Calculated properties

formula & case & theory & remark & result \\
\hline
adsorbate-free wurtzite-structure ZnO(10-10) & ordered monolayer of the phosphonic acid C11H25O3P (R-PO(OH)2 → RPO3H* + H*, R = undecyl, H* on a surface anion), 2.39 molecules/nm², 2 per cell & optB88-vdW on rev-vdW-DF2 geometries & not checked against measurements; protons moved, so the layer isn't quite the equation's product & reaction energy per molecule relative to the uncoated surface and gas-phase molecules (negative = favorable) -4.43 eV \\
bare monoclinic ZrO2(-111) & ordered monolayer of the alcohol C10H5F17O (R-OH → RO* + H*, R = 1H,1H,2H,2H-perfluorodecyl, H* on a surface anion), 2.25 molecules per nm², 1 per cell & rev-vdW-DF2 & not checked against measurements & reaction energy per molecule relative to the uncoated surface and gas-phase molecules (negative = favorable) -2.14 eV; reaction energy per unit area relative to the uncoated surface and gas-phase molecules (negative = favorable) -4.8 eV/nm² \\
bare NiAl(110) & ordered monolayer of the carboxylic acid C11H5F17O2 (R-COOH → RCOO* + ½ H2, R = 1H,1H,2H,2H-perfluorodecyl), 2.47 molecules per nm², 2 per cell & rev-vdW-DF2 & not checked against measurements & reaction energy per molecule relative to the uncoated surface and gas-phase molecules (negative = favorable) -2.13 eV; reaction energy per unit area relative to the uncoated surface and gas-phase molecules (negative = favorable) -5.3 eV/nm²; work function Φ of the uncoated substrate 4.89 eV \\
clean Cu(110) & ordered monolayer of the phosphonic acid C18H39O3P (R-PO(OH)2 → RPO3H* + ½ H2, R = octadecyl), 4.46 molecules/nm², 2 per cell & optB88-vdW on rev-vdW-DF2 geometries & not checked against measurements; a thicker slab binds a little more weakly & reaction energy per molecule relative to the uncoated surface and gas-phase molecules (negative = favorable) -4.21 eV \\